DFT results

Compound & System & Theory & Remark & Result \\
\hline
gaseous OsOF2 & name: difluorooxoosmium & ωB97M-V//ωB97X-D3(BJ) & - & Os 5d weight in the excess-electron MO of the relaxed anion 49 %; Os 6s weight in the excess-electron MO of the relaxed anion 27 %; F 2p weight in the excess-electron MO of the relaxed anion 11 %; O 2p weight in the excess-electron MO of the relaxed anion 10 %; RMS radius of the excess-electron orbital in the relaxed anion 1.5 Å \\
gaseous OsS & name: osmium monosulfide & ωB97M-V//ωB97X-D3(BJ) & - & Os 5d weight in the excess-electron MO of the relaxed anion 100 %; RMS radius of the excess-electron orbital in the relaxed anion 1.2 Å \\
gaseous OsCl3 & name: osmium trichloride & ωB97M-V//ωB97X-D3(BJ) & - & Os 5d weight in the excess-electron MO of the relaxed anion 55 %; Cl 3p weight in the excess-electron MO of the relaxed anion 41 %; RMS radius of the excess-electron orbital in the relaxed anion 1.9 Å \\
gaseous OsOF3 & name: trifluorooxoosmium & ωB97M-V//ωB97X-D3(BJ) & - & Os 5d weight in the excess-electron MO of the relaxed anion 78 %; F 2p weight in the excess-electron MO of the relaxed anion 21 %; RMS radius of the excess-electron orbital in the relaxed anion 1.3 Å \\
gaseous Os(OH)4 & name: tetrahydroxoosmium & ωB97M-V//ωB97X-D3(BJ) & - & Os 5d weight in the excess-electron MO of the relaxed anion 72 %; Os 6s weight in the excess-electron MO of the relaxed anion 26 %; RMS radius of the excess-electron orbital in the relaxed anion 1.4 Å \\
gaseous OsCl4 & name: osmium tetrachloride & ωB97M-V//ωB97X-D3(BJ) & - & Os 5d weight in the excess-electron MO of the relaxed anion 81 %; Os 6s weight in the excess-electron MO of the relaxed anion 17 %; RMS radius of the excess-electron orbital in the relaxed anion 1.3 Å \\
gaseous Os(OH)3 & name: trihydroxoosmium & ωB97M-V//ωB97X-D3(BJ) & a ground state's spin is unsure & Os 5d weight in the excess-electron MO of the relaxed anion 91 %; O 2p weight in the excess-electron MO of the relaxed anion 5 %; RMS radius of the excess-electron orbital in the relaxed anion 1.2 Å \\